- orthorhombic LiNiSi2 in Cmcm: PBE magnetic moment 0.00 μB per atom
- tetragonal Rb2AgHgF6 in I4/mmm: r2SCAN E_f -2.10 eV atom⁻¹